Simulation summary

Formula; Space group; Functional; Bandgap calculated with G0W0 [eV]
Rb2BaCr2O8; R-3m; G0W0@r²SCAN; 5.62
HgF2; P63mc; G0W0@r²SCAN; 3.30